Calculated properties

PBEsol+U gives MoTa2O6 [#162] a volume of 11.8 Å³/atom.
HSE gives Al2Na2As3 [#14] (biaxially strained by -2.4% in the (010) plane) a computed smallest direct gap of 1.925 eV, an energy relative to the unstrained cell of 6.795 meV/atom and a mean in-plane stress, positive in tension of -2.062 GPa.
HSE gives GeSe3 [P21/m] a computed smallest direct gap of 0.551 eV.
SevenNet-l3i5 (machine-learned potential) gives LaIrAl [P-62m] a lowest optical phonon at the zone centre (negative if imaginary) of 60.12 cm⁻¹.
GGA-PBEsol predicts that Ca2FeMoO6 [Fm-3m] has a computed band gap of 0.00 eV.
LDA predicts that Mg2SnF6 [#189] (uniaxial [0001] strain of -0.5%) has a volume of 12.9 Å³/atom.
rVV10 predicts that C10H5ClF2P2OS [#2] (remark: without LO-TO splitting) has a highest zone-center phonon frequency of 3129 cm-1.
SevenNet-0 (machine-learned potential) gives MnSrTeO6 [#149] (remark: without LO-TO splitting) a highest zone-center phonon frequency of 633 cm-1.